Simulation summary

With DFT-PBEsol, we obtain for WMoN2 in Pmm2 an average DOS within approximately ±0.2 eV of the Fermi level of 0.510 states/eV per atom, a mean Fermi velocity ⟨vF⟩ of 5.603 10⁵ m/s, a polycrystalline shear modulus in the Voigt-Reuss-Hill approximation of 165.6 GPa and an E_VRH of 434.9 GPa.

With DFT-PBE, we obtain for CoRuMoTi3 in P4mm, tetragonal ((001) plane strained biaxially by +1%) an average DOS within approximately ±0.2 eV of the Fermi level of 0.783 states/eV per atom, a spin polarisation near the Fermi level of -5.87 %, a max. atomic spin moment ms of 0.587 μ_B, an energy difference ΔE with respect to the unstrained lattice of 2.952 meV/atom and a ⟨σ∥⟩ (tension positive) of 3.492 GPa.

Calculations on Hf5CN4 in R-3m (+1.5% biaxial strain in the (0001) plane) with DFT-PBE yield an average DOS within approximately ±0.2 eV of the Fermi level of 0.297 states/eV per atom, an energy difference ΔE with respect to the unstrained lattice of 8.021 meV/atom and a ⟨σ∥⟩ (tension positive) of 7.128 GPa.

Calculations on FeRuCo2Ni2 in Pm (+2% uniaxial strain along [010], other dimensions held) with DFT-PBE yield an average DOS within approximately ±0.2 eV of the Fermi level of 1.371 states/eV per atom, a spin polarisation near the Fermi level of -31.13 %, a max. atomic spin moment ms of 2.441 μ_B, an energy difference ΔE with respect to the unstrained lattice of 4.884 meV/atom and a uniaxial stress (+ tensile, − compressive) of 6.770 GPa.

With DFT (LDA), we obtain for WIrS in Pmn21, orthorhombic an average DOS within approximately ±0.2 eV of the Fermi level of 0.977 states/eV per atom.

Calculations on hexagonal InNi2 in P63/mmc, hexagonal (pressure: 10 GPa) with revPBE (remark: doubtful: the average over energy may be far from the value at the Fermi level itself, and can even change the other way) yield an average DOS within approximately ±0.2 eV of the Fermi level of 0.663 states/eV per atom.

With DFT-PBEsol, we obtain for Cr6BSnSi in P-6, hexagonal an average DOS within approximately ±0.2 eV of the Fermi level of 0.892 states/eV per atom.

With DFT-PBE, we obtain for MoTiCa2O6 in Fm-3m, cubic an average DOS within approximately ±0.2 eV of the Fermi level of 0.332 states/eV per atom.

With DFT-PBE, we obtain for FeLi2Te2 in P-4m2, tetragonal ((001) plane strained biaxially by +0.5%) (remark: not the ground state; doubtful) an average DOS within approximately ±0.2 eV of the Fermi level of 0.829 states/eV per atom.

With WC, we obtain for FeMnCr4B4 in P4/m, tetragonal an average DOS within approximately ±0.2 eV of the Fermi level of 0.765 states/eV per atom, a spin polarisation near the Fermi level of 1.12 % and a max. atomic spin moment ms of 1.443 μ_B.

With PBE+D3(BJ), we obtain for Zr2S3Te in P3m1, trigonal ((0001) plane strained biaxially by -1.5%) an average DOS within approximately ±0.2 eV of the Fermi level of 0.533 states/eV per atom, an energy difference ΔE with respect to the unstrained lattice of 4.415 meV/atom and a ⟨σ∥⟩ (tension positive) of -1.973 GPa.

Calculations on V2Ta Laves phase in Fd-3m, cubic (+2% axial strain along [001] at fixed cross-section) with r2SCAN+D3(BJ)+SOC yield an average DOS within approximately ±0.2 eV of the Fermi level of 1.332 states/eV per atom, an energy difference ΔE with respect to the unstrained lattice of 5.225 meV/atom and a uniaxial stress (+ tensile, − compressive) of 5.499 GPa.

Calculations on Au2GaAl3 in Pmmm (at 9 GPa) with DFT-PBEsol (remark: doubtful: it relaxed to a cell whose proportions differ from the given one's by over 8%) yield an average DOS within approximately ±0.2 eV of the Fermi level of 0.318 states/eV per atom.

With DFT-PBEsol, we obtain for InAlPSb in P3m1 (+2% biaxial strain in the (10-10) plane) an average DOS within approximately ±0.2 eV of the Fermi level of 0.102 states/eV per atom.

Calculations on LiTi3Se6 in P-3m1 with PBE+D3(BJ) yield an average DOS within approximately ±0.2 eV of the Fermi level of 0.421 states/eV per atom.

Calculations on CuCdAuLa in F-43m, cubic with r2SCAN+rVV10 yield an average DOS within approximately ±0.2 eV of the Fermi level of 0.854 states/eV per atom and a mean Fermi velocity ⟨vF⟩ of 4.729 10⁵ m/s.